Simulation summary

Crystal, Space group, Functional, Remark, Result, experiment
Cr₂Si₆V, "C222, #21", r²SCAN, -, magnetization M 0.11 μ_B/atom, -
AlAs₅Ga₄, "I4̄, #82", HSE06, -, "calculated smallest direct band-gap energy E_g,dir 1.66 eV", "Al0.2Ga0.8As (alloy, F-43m): band gap = 1.7 eV (film, host layers of quantum well solar cell)"
BCLi, "P6₃/mmc, #194", r²SCAN, -, formation energy per atom -0.44 eV per atom, -
KPb3(B3O6)(SO4)2, P3, r²SCAN, -, electronic dielectric permittivity ε_el (r2SCAN meta-GGA) 3.04, -
MgS₂Sc, "R3̄m, #166", r²SCAN, -, formation energy per atom -1.81 eV per atom, -
RuSF3, Cc, r²SCAN, -, magnetization M 0.00 μ_B/atom, -
F₆NpRb, "Fm3̄m, #225", r²SCAN, the magnetic order is undecided, magnetization M 0.25 μ_B/atom, -
FeNa₂O₄, "Cmcm, #63", r²SCAN+U, -, first-stage gravimetric O₂ release capacity 9.6 %, -